{"compound": "a free-standing (010) film of 6 cation layers cut from polar orthorhombic (Pmn21) HfO2", "system": "indexed on a 3.4 × 5.1 × 3.8 Å cell, bare", "method": "r²SCAN+rVV10", "remark": "not checked against measurements", "polar displacement in the film's middle as a share of the bulk's (along the bulk's direction) [%]": 92, "polar displacement of the cations relative to the anions in the film's middle (in-plane magnitude) [Å]": 0.289, "polar displacement of the cations relative to the anions in the film's middle (out-of-plane magnitude) [Å]": 0.000}
{"compound": "a free-standing (101) film of 8 cation layers cut from polar orthorhombic (Pca21) ZrO2", "system": "polar axis c, in-plane lattice relaxed, with areas as cut, with 1 × (OH⁻ added on the positive face and H⁺ added on the negative face) per 37 Å² cell", "method": "r²SCAN+rVV10", "remark": "not checked against measurements", "polar displacement in the film's middle as a share of the bulk's (along the bulk's direction) [%]": 115, "polar displacement of the cations relative to the anions in the film's middle (in-plane magnitude) [Å]": 0.233, "polar displacement of the cations relative to the anions in the film's middle (toward the positive face) [Å]": 0.238}
{"compound": "a free-standing (100) film of 6 cation layers cut from polar orthorhombic (Pca21) Hf0.5Zr0.5O2", "system": "polar axis c, Hf and Zr in alternate planes, with 1 NH3 taken up on each face per 26 Å² cell", "method": "r²SCAN+rVV10", "remark": "not checked against measurements", "polar displacement in the film's middle as a share of the bulk's (along the bulk's direction) [%]": 94, "polar displacement of the cations relative to the anions in the film's middle (in-plane magnitude) [Å]": 0.272, "polar displacement of the cations relative to the anions in the film's middle (toward the positive face) [Å]": 0.006}